LaNi2 (Fd-3m), on the lattice of ZrNi2 / PW91 / net moment 0.00 μB/atom
4H-SiC (P6<sub>3</sub>mc, #186), +2% biaxial strain in the (11-20) plane / GW (G0W0 from PBE) / theoretical smallest direct gap 4.067 eV; vs observed: unstrained SiC (3C, F-43m): smallest direct gap = 6.0 eV (298 K)
SnSi3C4 (P3m1), +3% biaxial strain in the (0001) plane, other dimensions held / PBEsol / lowest optical phonon at the zone centre (negative if imaginary) 116.3 cm⁻¹ / mean electronic relative permittivity 8.049
monoclinic ordered Al<sub>2</sub>S<sub>1.5</sub>Se<sub>1.5</sub> (P2/m, #10), +0.75% uniaxial strain along [100] / PBE+D3(BJ) / lattice constant a 6.204 Å / lattice constant b 3.550 Å / lattice constant c 9.000 Å / density 3.695 g/cm³ / mean distance to the nearest neighbour 2.403 Å / shortest distance from Se to its first shell of neighbours 2.435 Å
B2 AlRh (Pm-3m, #221) / PBEsol / volume 13.1 Å³/atom
monoclinic HfWTi<sub>2</sub>Si<sub>4</sub> (Pm, #6) / PBE (remark: doubtful: it includes the strain energy of another functional's geometry) / energy of formation -0.56 eV/atom
PbSnO<sub>2</sub>, isolated sheet / PBE / ionization energy 4.63 eV
trigonal Ge<sub>5</sub>Si<sub>7</sub> (P3m1, #156) / MACE-MPA-0 (machine-learned potential) / elastic constant C44 39.55 GPa / Poisson's ratio (Hill average) 0.261 / Vickers hardness (empirical estimate) 6.820 GPa / longitudinal speed of sound in a polycrystal 6.237 km/s / transverse speed of sound in a polycrystal 3.544 km/s / elastic Debye temperature 421.6 K
Pd4GeSi3 (Pm), -3% biaxial strain in the (010) plane / PBE / volume 15.2 Å³/atom
MnFe6Pt (P4/mmm), +1% uniaxial strain along [110] / PBEsol / volume 11.7 Å³/atom
AlB5N6 (P3m1), -2% uniaxial strain along [1-100] / GFN1-xTB (tight binding) / volume 6.7 Å³/atom
trigonal NiZnSn<sub>2</sub> (P-3m1, #164), -1.5% biaxial strain in the (11-20) plane / PET-OMat-S (machine-learned potential) / volume 19.4 Å³/atom